DFT results

Cd2MgSe2Te in Imm2, #44 was studied in DFT (LDA) (remark: doubtful: it includes the strain energy of another functional's geometry), where its E_f equals -0.65 eV atom⁻¹.